Simulation summary

Within transition-state theory on r²SCAN+rVV10 (no better than guessing on published processes), the initial uptake of Hf(NO3)4 after the inhibitor acetylacetone (enol) (100 Pa; a layer with a one-molecule gap in each cell wherever it stays) on clean Cu(111) compared with amorphous SiO2 with an OH density of 4.1 nm⁻² (P_prec = 10 Pa) (remark: this method missed its lab check on sticking probabilities; first steps on ideal surfaces, not a film's selectivity; one patch of a glass that a learned potential made; the limits are for a further step that takes 1 s or no time; the slab has a lower form; this approach missed its lab check on selectivity; uptake on Cu(111) may be too high) is found to have a lower limit of log_10[R_uptake(Cu(111))/R_uptake(SiO2)] at 150 °C of 0.0 and an upper estimate of log10 of the uptake rate on Cu(111) relative to SiO2 at 150 °C of 1.8.